First-principles data

Sn₄As₃(101̄1) surface in R3̄m, rhombohedral, film thickness 3.5 Å; DFT-PBEsol; surface energy 0.65 J/m2
CdZnO2 in P3m1, (11-20) surface, 10.1 Å film; DFT-PBEsol; surface energy 0.72 J/m2